Computed values

K2CaSn2S4 (C2/m) (+1.2% biaxial strain in the (100) plane) was studied in PBEsol, where its strain-induced change in total energy equals 0.815 meV per atom and its ⟨σ∥⟩ (tension positive) equals 0.359 GPa.
Within CHGNet 0.3.0 (machine-learned potential), Zn3CdSe4 (P-4m2, #115) (-0.75% equibiaxial strain in (110)) is found to have a strain-induced change in total energy of 0.416 meV per atom and a ⟨σ∥⟩ (tension positive) of -0.337 GPa.
Within PBEsol, ScInAl2N4 (R-3m) (-3.6% biaxial strain in the (0001) plane, other dimensions held) is found to have a strain-induced change in total energy of 51.82 meV per atom and a ⟨σ∥⟩ (tension positive) of -24.40 GPa.
tantalum pentoxide (Cmmm, #65) (+2% equibiaxial strain in (001)) was studied in PET-OMAD-S (machine-learned potential), where its strain-induced change in total energy equals 18.32 meV per atom and its ⟨σ∥⟩ (tension positive) equals 10.16 GPa.
Within SCAN+rVV10, lead(IV) sulfide (I4/mcm, #140) (ε_[100] = +3.6%, uniaxial) is found to have a strain-induced change in total energy of 3.701 meV per atom and a stress along the uniaxial loading direction (positive for tension) of 1.405 GPa.
calcium fluoride (Fm-3m, #225) ([001]–[110] shear strain: +3.38%) was studied in PBEsol, where its strain-induced change in total energy equals 1.552 meV per atom and its shearing stress equals 1.106 GPa.
Within r2SCAN, Ca4Sr2TeSe5 (C2, #5) ([100]–[010] shear strain: +2.25%) is found to have a strain-induced change in total energy of 1.399 meV per atom and a shearing stress of 0.693 GPa.
Within PET-OMat-S (machine-learned potential), NiTiSi4 (R-3m, #166) (ε_[11-20] = +0.75%, uniaxial) is found to have a strain-induced change in total energy of 0.318 meV per atom and a stress along the uniaxial loading direction (positive for tension) of 0.899 GPa.
strontium carbonate (R3m, #160) (ε_[1-100] = +1%, uniaxial) was studied in PBEsol+D3(BJ), where its strain-induced change in total energy equals 0.511 meV per atom and its stress along the uniaxial loading direction (positive for tension) equals 1.349 GPa.
RuAsP (Pmn21) (+1% biaxial strain in the (001) plane) was studied in PBEsol, where its strain-induced change in total energy equals 3.911 meV per atom and its ⟨σ∥⟩ (tension positive) equals 4.036 GPa.
Within PET-MAD-S 1.6 (machine-learned potential), Al3Cu2 (P-3m1, #164) (ε_[11-20] = +2%, uniaxial) is found to have a strain-induced change in total energy of 2.497 meV per atom and a stress along the uniaxial loading direction (positive for tension) of 2.814 GPa.
Within PET-OMAD-S (machine-learned potential), rocksalt calcium oxide (Fm-3m, #225) ((111) in-plane biaxial strain of -3%, no out-of-plane cell relaxation) is found to have a strain-induced change in total energy of 21.68 meV per atom and a ⟨σ∥⟩ (tension positive) of -9.115 GPa.
Within LDA, AlIn3S6 (Cm, #8) ([100]–[010] shear strain: +2.4%) (remark: doubtful: the cells may differ in a second way, such as a distortion that only some of them made, so their differences needn't come from the stated change) is found to have a strain-induced change in total energy of 0.142 meV per atom and a shearing stress of 0.509 GPa.
Within PBEsol, KNaTiF6 (P312) (+1% biaxial strain in the (10-10) plane) is found to have a strain-induced change in total energy of 0.350 meV per atom and a ⟨σ∥⟩ (tension positive) of 0.333 GPa.
Within rVV10, HgSe (Pnma) (-0.75% biaxial strain in the (100) plane) is found to have a strain-induced change in total energy of 0.555 meV per atom and a ⟨σ∥⟩ (tension positive) of -0.405 GPa.
Within PBEsol, BNbO4 (F-43m, #216) (-1% equibiaxial strain in (001)) is found to have a strain-induced change in total energy of 1.336 meV per atom and a ⟨σ∥⟩ (tension positive) of -1.172 GPa.
hexagonal iron germanide (-1.5% equibiaxial strain in (10-10)) was studied in HISS (remark: doubtful), where its strain-induced change in total energy equals 4.876 meV per atom and its ⟨σ∥⟩ (tension positive) equals -3.537 GPa.
SnCu3 (P63/mmc, #194) ([1-100]–[11-20] shear strain: +0.75%) was studied in r2SCAN, where its strain-induced change in total energy equals 0.038 meV per atom and its shearing stress equals 0.132 GPa.
rock-salt MgSe (Fm-3m) (-4.5% uniaxial strain along [111], other dimensions held) was studied in PBEsol, where its strain-induced change in total energy equals 16.71 meV per atom and its stress along the uniaxial loading direction (positive for tension) equals -5.960 GPa.
GaIn3Se2S2 (R3m, #160) ((0001) in-plane biaxial strain of +2%, no out-of-plane cell relaxation) was studied in r2SCAN+D3(BJ)-ATM, where its strain-induced change in total energy equals 6.953 meV per atom and its ⟨σ∥⟩ (tension positive) equals 1.981 GPa.
4H-germanium (+2.4% equibiaxial strain in (11-20)) was studied in r2SCAN, where its strain-induced change in total energy equals 12.90 meV per atom and its ⟨σ∥⟩ (tension positive) equals 3.594 GPa.
chalcopyrite zinc germanium nitride (-1% equibiaxial strain in (001)) was studied in PET-OMat-S+D3(BJ) (machine-learned potential), where its strain-induced change in total energy equals 1.662 meV per atom and its ⟨σ∥⟩ (tension positive) equals -2.367 GPa.
Within rigid-ion Morse (force field), Ca3Sr3GeO8 (C2/m, #12) (-1.5% equibiaxial strain in (001)) is found to have a strain-induced change in total energy of 4.970 meV per atom and a ⟨σ∥⟩ (tension positive) of -3.574 GPa.
half-Heusler titanium cobalt antimonide (F-43m, #216) (ε_[110] = -3%, uniaxial) was studied in rSCAN, where its strain-induced change in total energy equals 10.07 meV per atom and its stress along the uniaxial loading direction (positive for tension) equals -6.350 GPa.
Within PET-OMat-S (machine-learned potential), NaLiAu2Pb2Te4 (P2) (-2% uniaxial strain along [100]) is found to have a strain-induced change in total energy of 0.996 meV per atom and a stress along the uniaxial loading direction (positive for tension) of -0.468 GPa.
Within LDA, chalcopyrite CuBSe2 (I-42d) (-1.5% biaxial strain in the (100) plane) is found to have a strain-induced change in total energy of 3.649 meV per atom and a ⟨σ∥⟩ (tension positive) of -2.402 GPa.
ScNiAs (F-43m) (-1.5% biaxial strain in the (001) plane) was studied in r2SCAN, where its strain-induced change in total energy equals 5.970 meV per atom and its ⟨σ∥⟩ (tension positive) equals -3.839 GPa.
Within rVV10, Ge3S5Se (Cm, #8) (+3% equibiaxial strain in (001)) is found to have a strain-induced change in total energy of 7.617 meV per atom and a ⟨σ∥⟩ (tension positive) of 1.780 GPa.
Within MACE-MPA-0 (machine-learned potential), hafnium digermanide (Cmcm, #63) (-3% equibiaxial strain in (010)) is found to have a strain-induced change in total energy of 28.57 meV per atom and a ⟨σ∥⟩ (tension positive) of -9.109 GPa.
Within BEEF-vdW, Hg4Mg2Se5S (Cm, #8) (-0.75% equibiaxial strain in (100)) is found to have a strain-induced change in total energy of 0.610 meV per atom and a ⟨σ∥⟩ (tension positive) of -0.433 GPa.
Within PBEsol, AuLaSe2 (Pnnm, #58) (-1.5% equibiaxial strain in (010)) is found to have a strain-induced change in total energy of 1.262 meV per atom and a ⟨σ∥⟩ (tension positive) of -0.489 GPa.
Y2LaNC2 (P-3m1, #164) (-1% equibiaxial strain in (0001)) was studied in PET-OMAD-S (machine-learned potential), where its strain-induced change in total energy equals 2.481 meV per atom and its ⟨σ∥⟩ (tension positive) equals -2.289 GPa.